Simulation summary

Task: estimate the result of a mean-field microkinetic model on optB88-vdW//rev-vdW-DF2 (worse than guessing on published processes) for the Ir(C2H4)2(acac)/CH3OH thermal ALD process for Ir on Ir(211) (doses: 10 Pa for 2 s then 100 Pa for 10 s, with 5 s purges, acac: acetylacetonate) (remark: this model missed its lab check; every site acts as a step edge in the model; the model has no sink for the precursor's carbon, so any that stays limits growth; no growth of Ir, with solid C favoured; that may be false, as this functional puts deposition too far uphill).
Answer: net Ir GPC at 100 °C 0.00 atoms/nm², net Ir GPC at 200 °C 0.00 atoms/nm², net Ir GPC at 300 °C 0.013 atoms/nm² and net Ir GPC at 400 °C 0.086 atoms/nm²